Simulation summary

Compound & Space group & Case & Method & Remark & Mean electron mass [electron masses] & measured \\
\hline
NaBrF$_2$ & R$\bar{3}$m, No. 166 & at 15 GPa & GLLB-SC & doubtful: the differences between the cells may be largely numerical noise or rounding & 0.89 & - \\
C$_{18}$H$_{10}$Cl$_2$O$_2$Se$_2$ & P$\bar{1}$, No. 2 & at 2 GPa & r²SCAN+D3(BJ) & doubtful & 5.62 & - \\
YAgSe2 & R-3m & - & WC & - & 0.80 & - \\
zinc-blende BeS & F-43m & +2% biaxial strain in the (001) plane & TPSS & - & 0.37 & - \\
TiZrPtSe$_6$ & Cm, No. 8 & - & rev-vdW-DF2 & doubtful: the gap is so narrow that the bands may be inverted & 0.66 & - \\
Si$_5$Ge$_4$Sn & Imm2, No. 44 & - & r2SCAN & doubtful: the gap is so narrow that the bands may be inverted & 0.27 & - \\
PbMg$_2$Cl$_6$ & P$\bar{3}$1m, No. 162 & +3% biaxial strain in the (0001) plane, other dimensions held & TM & doubtful & 0.80 & - \\
HfZr$_3$O$_8$ & Pmm2, No. 25 & - & r2SCAN & - & 0.87 & - \\
PS$_3$F & Pc, No. 7 & - & r²SCAN+D3(BJ) & - & 1.60 & - \\
Zn$_3$CdO$_4$ & Cm, No. 8 & - & r2SCAN & - & 0.14 & - \\
Lu$_4$Sr$_3$O$_9$ & R3, No. 146 & - & r2SCAN & - & 0.42 & - \\
monoclinic tungstic oxide & P2$_1$/c, No. 14 & +4.5% shear strain between [010] and [001] & HSE06 & - & 0.43 & unstrained WO3 (P21/c): electron mass = 0.9 m_e (298 K, approximate value) \\